First-principles data

According to HSE06, CaAl₂P₂ (space group R3̄m) has a net spin moment of 0.0 μB/atom.
According to r2SCAN+rVV10, hexagonal lanthanum bromide has a net spin moment of 0.0 μB/atom.
At the r2SCAN+rVV10 level, Y(OH)S (space group P2₁/m) shows a net spin moment of 0.0 μB/atom.
At the r²SCAN level, PbYCuS₃ (space group Pnma) shows a net spin moment of 0.0 μB/atom.
According to r2SCAN+rVV10, Cu3InI6 (space group P-31m) has a net spin moment of 0.0 μB/atom.
At the r²SCAN level, G-phase Nb6Fe16Si7 (space group Fm-3m) shows a net spin moment of 0.0 μB/atom.
At the r2SCAN+U level, Na₂Ni₂TiO₅ (space group Cm) shows a net spin moment of 0.0 μB/atom.
According to r²SCAN, Ba2Zn3Ga (space group P6/mmm) has a net spin moment of 0.0 μB/atom.
At the r2SCAN+U level, Li₂CrO₃ (space group C2/m) shows a net spin moment of 0.0 μB/atom.
At the r²SCAN level, Ca₂Mn₂O₅ (space group Pbam) shows a net spin moment of 0.0 μB/atom.
At the r2SCAN+rVV10 level, TlBi₂O₄Br (space group P4/nmm) (remark: the magnetic order is undecided) shows a net spin moment of 0.0 μB/atom.
At the r2SCAN+U level, LiCoFeF₆ (space group P321) shows a net spin moment of 0.2 μB/atom.